an O vacancy with added N near the interface of amorphous HfO2 on amorphous In2O3, 0.0 Å into the amorphous HfO2 from interface 1 by r²SCAN (remark: one site in one model; shallow levels aren't counted; includes a wider rearrangement of the stack) → stable charge with the Fermi level at the VBM of amorphous In2O3 4 e, stable charge with the Fermi level at the CBM of amorphous In2O3 -1 e